Computed values

Formula	Symmetry	System	Theory	Remark	Result
Ti5Re3Pt	P3m1	(11-20) surface	r2SCAN	on (11−20), next to Ti	energy barrier for dissociating gaseous CH4 on the surface (r²SCAN) 0.30 eV; r2SCAN activation energy for dissociation of adsorbed CH4 0.45 eV; ETS for CH4 dissociation in r2SCAN 0.30 eV; dissociative chemisorption energy of CH4 with fragments on neighbouring sites at the r²SCAN level -1.49 eV
Y3ZrTiSn3(0001) surface	P-6c2	-	r2SCAN	on (0001), next to Zr	energy barrier for dissociating gaseous CH4 on the surface (r²SCAN) 0.42 eV; r2SCAN activation energy for dissociation of adsorbed CH4 0.73 eV; ETS for CH4 dissociation in r2SCAN 0.42 eV
Y3Sc2Sn3(0001) surface	P63/mcm	-	r2SCAN	on (0001), next to Sc	energy barrier for dissociating gaseous CH4 on the surface (r²SCAN) 0.65 eV; r2SCAN activation energy for dissociation of adsorbed CH4 0.98 eV; ETS for CH4 dissociation in r2SCAN 0.65 eV
MgZn3O4(010) surface	Pmn21	-	r2SCAN	on (010), C next to Zn, H to O	energy barrier for dissociating gaseous CH4 on the surface (r²SCAN) 0.68 eV; r2SCAN activation energy for dissociation of adsorbed CH4 0.86 eV; ETS for CH4 dissociation in r2SCAN 0.68 eV; dissociative chemisorption energy of CH4 with fragments on neighbouring sites at the r²SCAN level -0.21 eV
Na8HfO6(0001) surface	R-3	-	r2SCAN	on (0001), C next to Na, H to Na and O	energy barrier for dissociating gaseous CH4 on the surface (r²SCAN) 0.36 eV; r2SCAN activation energy for dissociation of adsorbed CH4 0.45 eV; ETS for CH4 dissociation in r2SCAN 0.36 eV
Y2Ni2Sn(112) surface	Immm	-	r2SCAN	on (112), C next to Y, H to Ni and Y	energy barrier for dissociating gaseous CH4 on the surface (r²SCAN) 0.70 eV; r2SCAN activation energy for dissociation of adsorbed CH4 0.92 eV; ETS for CH4 dissociation in r2SCAN 0.70 eV
CuZn32Se32	R3m	(11-20) surface	r2SCAN	on the first side of (11−20), C next to Zn, H to Se	energy barrier for dissociating gaseous CH4 on the surface (r²SCAN) 1.8 eV; r2SCAN activation energy for dissociation of adsorbed CH4 1.90 eV; ETS for CH4 dissociation in r2SCAN 1.80 eV; dissociative chemisorption energy of CH4 with fragments on neighbouring sites at the r²SCAN level 1.11 eV
Ni4B3(11-1) surface	C2/c	-	r2SCAN	on (11−1), next to Ni	energy barrier for dissociating gaseous CH4 on the surface (r²SCAN) 0.59 eV; r2SCAN activation energy for dissociation of adsorbed CH4 0.78 eV; ETS for CH4 dissociation in r2SCAN 0.59 eV; dissociative chemisorption energy of CH4 with fragments on neighbouring sites at the r²SCAN level 0.02 eV
Pd3Te2	R32	(10-11) surface	r2SCAN	on (10−11), next to Pd	energy barrier for dissociating gaseous CH4 on the surface (r²SCAN) 1.7 eV; r2SCAN activation energy for dissociation of adsorbed CH4 1.78 eV; ETS for CH4 dissociation in r2SCAN 1.70 eV; dissociative chemisorption energy of CH4 with fragments on neighbouring sites at the r²SCAN level 1.46 eV
ThRh2Ge2(001) surface	I4/mmm	-	r2SCAN	on the Th side of (001), next to Th	energy barrier for dissociating gaseous CH4 on the surface (r²SCAN) 0.97 eV; r2SCAN activation energy for dissociation of adsorbed CH4 1.12 eV; ETS for CH4 dissociation in r2SCAN 0.97 eV; dissociative chemisorption energy of CH4 with fragments on neighbouring sites at the r²SCAN level -0.34 eV
ThNiRhGa2	P4/nmm	(112) surface	r2SCAN	on (112), C next to Th, H to Rh and Th	energy barrier for dissociating gaseous CH4 on the surface (r²SCAN) 0.66 eV; r2SCAN activation energy for dissociation of adsorbed CH4 0.94 eV; ETS for CH4 dissociation in r2SCAN 0.66 eV; dissociative chemisorption energy of CH4 with fragments on neighbouring sites at the r²SCAN level -0.10 eV
Sr6ZrO8(211) surface	Fm-3m	-	r2SCAN	on (211), C next to Sr, H to O and Sr	energy barrier for dissociating gaseous CH4 on the surface (r²SCAN) 0.03 eV; r2SCAN activation energy for dissociation of adsorbed CH4 0.29 eV; ETS for CH4 dissociation in r2SCAN 0.03 eV
IrIn31Sb32	Cm	(11-3) surface	r2SCAN	on the IrIn15Sb16 side of (11−3), next to Ir	energy barrier for dissociating gaseous CH4 on the surface (r²SCAN) 0.52 eV; ETS for CH4 dissociation in r2SCAN 0.52 eV; dissociative chemisorption energy of CH4 with fragments on neighbouring sites at the r²SCAN level -0.02 eV
Co2Ni5Ga4Sb4(01-111) surface	R-3m	-	r2SCAN	on (0 1 −1 11), next to Co	energy barrier for dissociating gaseous CH4 on the surface (r²SCAN) 0.96 eV; ETS for CH4 dissociation in r2SCAN 0.96 eV
NdVO3(112) surface	Pnma	-	r2SCAN	on (112), C next to V, H to O and V	energy barrier for dissociating gaseous CH4 on the surface (r²SCAN) 0.89 eV; r2SCAN activation energy for dissociation of adsorbed CH4 1.11 eV; ETS for CH4 dissociation in r2SCAN 0.89 eV
Ba8SnO6(001) surface	I4/mmm	-	r2SCAN	on the Ba2O side of (001), C next to Ba, H to Ba and O	energy barrier for dissociating gaseous CH4 on the surface (r²SCAN) 0.58 eV; r2SCAN activation energy for dissociation of adsorbed CH4 0.67 eV; ETS for CH4 dissociation in r2SCAN 0.58 eV